With PBE+D3(BJ), we obtain for AlInN2 (Pmn21, orthorhombic) (+3% isotropic strain within the (001) plane) an electron effective mass m* of 0.16 m₀.